When Tl$_{2}$TaSBr$_{5}$ (space group I4mm, #107) is calculated with HSE06, the calculated band gap is 2.60 eV.
We ran HSE03+SOC on YBiO2Se (space group Cmcm) and found that its calculated band gap is 1.87 eV.
When the lithium lead chloride LiPb$_{2}$Cl$_{5}$ (space group P1, #1) is calculated with HSE06, the calculated band gap is 4.12 eV.
When a (10$\bar{1}$0)-oriented intermetallic MgSc$_{2}$Hf surface (space group R$\bar{3}$m, #166) (4.6 Å slab) is calculated with LDA, the calculated band gap is 0.00 eV.
We ran HSE06 on intermetallic HfRh$_{6}$Al$_{5}$ (space group Cmmm, #65) and found that its calculated band gap is 0.00 eV.
When a (100)-oriented InAl$_{4}$P$_{2}$As$_{3}$ surface (space group Imm2, #44) (8.0 Å slab) is calculated with HSE06, the calculated band gap is 1.59 eV.
When the (110) surface of ScZrRuIn (space group P4mm) (11.4 Å film) is calculated with HISS, the calculated band gap is 0.00 eV.
When intermetallic Hf$_{3}$TiV$_{6}$Mo$_{4}$ (space group Cm, #8) is calculated with r2SCAN, the calculated band gap is 0.00 eV.
We ran PBEsol on a (110)-oriented intermetallic TiAu$_{2}$Al surface (space group P4/mmm, #123) (6.5 Å slab) and found that its calculated band gap is 0.00 eV.
When the (110) surface of TiNb2Sn (space group F-43m) (9.3 Å film) is calculated with HSE06, the calculated band gap is 0.00 eV.
When the manganese tin sulfide MnSnS$_{3}$ (space group P2$_{1}$/m, #11) is calculated with r2SCAN+rVV10, the calculated band gap is 0.00 eV.
We ran HSE12 on the (101) surface of Ta5W4Pt (space group P4/mmm) (12.7 Å film) and found that its calculated band gap is 0.00 eV.